First-principles data

With B3LYP-D4/C-PCM with no outer waters, we obtain for aqueous [TiO(C2H4O2)(OH)2]²⁻ (distorted square pyramidal, singlet, ligand bound by 2 alcohol O; ligand, in any protonation state: ethylene glycol) a shortest bond length from Ti to the ligand's alcohol O of 1.992 Å, a longest bond length from Ti to the ligand's alcohol O of 2.014 Å, a Ti–oxo bond length of 1.704 Å, a length of the shortest Ti–OH bond of 1.958 Å and a maximum Ti–O bond length to a hydroxide ligand of 1.974 Å.